| crystal | space group | system | theory | result |
|---|---|---|---|---|
| CaZrV2O8 | I-4m2 | - | r²SCAN | heat of formation -3.1 eV atom⁻¹ |
| Cs4Sn2Te7 | C2/c | - | HSE | calculated energy band gap 1.9 eV |
| cubic FeCo$_{7}$ intermetallic | Fm$\bar{3}$m, No. 225 | - | PBEsol, quasi-harmonic to first order | average linear thermal expansion coefficient at room temperature (PBEsol) 10.33 ×10⁻⁶ K⁻¹; linear thermal expansivity α averaged from 300 K to 1000 K using the PBEsol functional 10.9 ×10⁻⁶ K⁻¹; average Grüneisen parameter at room temperature (PBEsol) 1.90; α$_{V}$ B$_{T}$ (300 K, PBEsol) 7.06 MPa/K |
| orthorhombic silver zinc indium selenide AgZnInSe$_{3}$ | C222$_{1}$, No. 20 | temperature: 300 | r2SCAN+rVV10 | κ$_{L}$ along c at room temperature (r2SCAN-BTE) 1.01 W m⁻¹ K⁻¹ |